Calculated properties

MnPdTe [Pnma, no. 62] was studied in r²SCAN, where its enthalpy of formation equals -0.4 eV/atom.

BaMg₃GeN₄ [Cm, no. 8] was studied in r²SCAN, where its enthalpy of formation equals -0.8 eV/atom.

Within r²SCAN+rVV10, ordered In₀.₅Al₀.₅P [P-4m2, no. 115] is found to have an enthalpy of formation of -0.5 eV/atom.

Within r²SCAN, Ag2GeO3 [P-1] is found to have an enthalpy of formation of -0.9 eV/atom.

Within r²SCAN, MoO₂Cl₂ [Cc, no. 9] is found to have an enthalpy of formation of -1.6 eV/atom. Measurements on MoO2Cl2 (phase not stated) find a formation enthalpy of -171.4 kcal/mol, or -1.487 eV/atom (298 K).

Within r²SCAN+rVV10, Sr3YO4 [I-43m] is found to have an enthalpy of formation of -3.0 eV/atom.

Ba4Al8O15 [P6322] was studied in r²SCANh, where its enthalpy of formation equals -3.2 eV/atom.

Within r²SCAN+rVV10, KTaSe₃ [P6₃/mmc, no. 194] is found to have an enthalpy of formation of -1.1 eV/atom.

KICl2 [Pnma] was studied in r²SCAN+rVV10, where its enthalpy of formation equals -1.3 eV/atom.

CdP₂ [I4₁22, no. 98] was studied in r²SCANh, where its enthalpy of formation equals -0.2 eV/atom.

CaNb2O6 [C2/m] was studied in r²SCAN, where its enthalpy of formation equals -3.1 eV/atom. In the lab, CaNb2O6 (Pbcn) shows a formation enthalpy of -2675.2 kJ/mol (298 K).

Cs₂TiSnW₂O₈(AsO₄)₂ [P1, no. 1] was studied in r²SCAN, where its enthalpy of formation equals -2.1 eV/atom.